Simulation summary

An O atom (in C6H15HfO3; bonded to C and Hf; one of 3 alike) of the adsorbed product of the step O-H* + Hf(OEt)4 → O-Hf(OEt)3* + EtOH on (101) surface of α-cristobalite SiO2 with a single-silanol density of 4.9 nm⁻² (coverage 0.61 per nm²) was studied in r²SCAN ΔSCF on r²SCAN+rVV10 geometries (remark: its lab check passed, but had no case like this; the product may have lower forms), where its O 1s XPS binding energy referred to the vacuum level of the surface before adsorption and calibrated to a single measured peak equals 536.62 eV, its O 1s binding energy shift relative to the substrate peak equals -1.35 eV, its O 1s CLS in the initial-state approximation, relative to the substrate peak equals -0.83 eV and its final-state component of the O 1s CLS (referenced to the substrate line) equals -0.52 eV.